Crystal & Space group & System & Method & Standard deviation of the hydrogen adsorption energy over the BEEF-vdW ensemble [eV] \\
\hline
Ti$_3$S$_4$ & P6$_3$/m & (11$\bar{2}$0) slab, slab: large & the study of adsorption in BEEF-vdW (on RPBE's structures) & 0.12 \\
Hf5ZrS8 & Pm & (10-1) surface & the study of adsorption in BEEF-vdW (on RPBE's structures) & 0.10 \\